Computed values

Compound, Symmetry, Case, Theory, Remark, Result, measured
MoCaO3, Cmcm, -, DFT (PBEsol), -, "near-Fermi-level density of states (DOS, window half-width ≈ 0.2 eV) 0.444 states/eV per atom", -
VTi7, P-6m2, -, DFT (PBEsol), -, "near-Fermi-level density of states (DOS, window half-width ≈ 0.2 eV) 1.349 states/eV per atom", -
ZnCoTe2, P-3m1, -, AM05, -, "near-Fermi-level density of states (DOS, window half-width ≈ 0.2 eV) 0.686 states/eV per atom; Fermi velocity averaged over the Fermi surface 4.487 10⁵ m/s", -
Al4PtCoRu2, Cmmm, -, DFT-LDA, -, "near-Fermi-level density of states (DOS, window half-width ≈ 0.2 eV) 0.415 states/eV per atom; highest spin moment of any atom 0.000 μ_B", -
Pt2NiPdGe2Si2, Pm, +6.75% shear strain between [100] and [001], DFT (PBE), -, "near-Fermi-level density of states (DOS, window half-width ≈ 0.2 eV) 0.297 states/eV per atom", -
BiTe3, R3m, -, PBE+D4, -, "near-Fermi-level density of states (DOS, window half-width ≈ 0.2 eV) 0.659 states/eV per atom; Fermi velocity averaged over the Fermi surface 7.405 10⁵ m/s", -
Ni4SiGe3, Pm, -, revPBE, -, "near-Fermi-level density of states (DOS, window half-width ≈ 0.2 eV) 0.290 states/eV per atom", -
L12 Au3Pd, -, +3% uniaxial strain along [001], PBE+SOC, -, "near-Fermi-level density of states (DOS, window half-width ≈ 0.2 eV) 0.347 states/eV per atom", -
MnTe, P63/mmc, "+3% biaxial strain in the (11-20) plane, other dimensions held", DFT (PBE), doubtful, "near-Fermi-level density of states (DOS, window half-width ≈ 0.2 eV) 0.208 states/eV per atom", -
MoHfN2, P63/mmc, at 4 GPa, SCAN, -, "near-Fermi-level density of states (DOS, window half-width ≈ 0.2 eV) 0.503 states/eV per atom", -
SrRuO3, I4/mcm, -, DFT (PBEsol), -, "near-Fermi-level density of states (DOS, window half-width ≈ 0.2 eV) 0.535 states/eV per atom; spin polarisation of the electronic states near the Fermi level -20.09 %; highest spin moment of any atom 0.862 μ_B", "SrRuO3 (perovskite, Pnma): ordered moment = 1.4 μB (for Ru, neutron diffraction)"
In2O3, P-4m2, -, AM05+U, -, "near-Fermi-level density of states (DOS, window half-width ≈ 0.2 eV) 0.240 states/eV per atom", -